DFT results

r²SCAN + transition-state theory with r²SCAN vibrations predicts that a single Mo adatom on the Si-terminated C11b MoSi2(112) surface (most stable rearrangement of the surface atoms found with 1×1 periodicity) (remark: this method missed its lab check on pure metals' adatoms; a lower path may exist; may depend on the cell's size; uses lower magnetic states in which it wasn't relaxed; this form of the face wouldn't be stable in equilibrium) has a log10 D of the defect itself, not weighted by its concentration, in cm²/s at 300 °C across [11-1] of -15.4.

r²SCAN + transition-state theory with r²SCAN vibrations predicts that a native Hf interstitial in tetragonal HfAl3 [I4/mmm] (TiAl3 prototype, Pearson symbol tI8) (remark: this method missed its lab check on diffusion in compounds; its lowest form is Hf on Al's site plus Al interstitial; a lower path may exist) has a base-10 logarithm of the c-axis defect diffusivity in cm²/s at 300 °C of -25.8.

PBEsol + transition-state theory with r²SCAN vibrations predicts that the Al vacancy on the Al/Ru-terminated (110) surface of Os2Al3-type Ru2Al3 (ideal truncation of the bulk crystal) (remark: the same calculation in r2SCAN missed its lab check on pure metals' adatoms; its lowest form is Ru vacancy plus Ru on Al's site; this ideal face wouldn't be stable in equilibrium; uses lower magnetic states in which it wasn't relaxed) has a base-10 logarithm of the defect diffusion coefficient (cm²/s) parallel to [-110] at 300 °C of -9.6, a log10(δD_s / cm³ s⁻¹) at 100 °C along [-110], stoichiometric crystal of -41.9, a log10(δD_s / cm³ s⁻¹) at 300 °C along [-110], stoichiometric crystal of -30.6 and a log10(δD_s / cm³ s⁻¹) at 400 °C along [-110], stoichiometric crystal of -27.5.

RPBE + transition-state theory with r²SCAN vibrations gives Al_Ir–V_Ir defect complex in hexagonal IrAl3 [P6_3/mmc] (remark: the same calculation in r2SCAN missed its lab check on diffusion in compounds; its lowest form is Al vacancy plus 2 × Al on Ir's site; a lower path may exist; may depend on the cell's size; may not be converged with the cell's size; the crystal distorts easily, so it may depend on the cell; an unusually large prefactor, for which the harmonic approximation is untested) a log10 D_defect (cm²/s) at 300 °C, in-plane (⊥ c) of -29.2.